DFT results

## Ta4RuFe3 [P4/mmm]
mBEEF results
remark: doubtful: it includes the strain energy of another functional's geometry
formation energy from the elements: -0.23 eV per atom

## La2CoSn [Pnma]
MACE-MPA-0 (machine-learned potential) results
formation energy from the elements: -0.51 eV per atom

## LaFe2BiO6 [R-3]
DFT-LDA results
remark: not the ground state; doubtful: it includes the strain energy of another functional's geometry
formation energy from the elements: -1.80 eV per atom

## Li2HgSnS2Te2 [C2]
LAK results
remark: doubtful: it includes the strain energy of another functional's geometry
formation energy from the elements: -0.67 eV per atom

## SnPS3 [R-3]
DFT-LDA results
remark: doubtful: it includes the strain energy of another functional's geometry
formation energy from the elements: -0.52 eV per atom

## PbSnSTe [P21/m]
r2SCAN meta-GGA results
formation energy from the elements: -0.44 eV per atom

## Sc6ZnS2 [P-62m]
OFR2 results
remark: doubtful: it includes the strain energy of another functional's geometry
formation energy from the elements: -0.81 eV per atom

## Ir4Rh4Zn4Al3Ge [P-42m]
r2SCAN meta-GGA results
formation energy from the elements: -0.70 eV per atom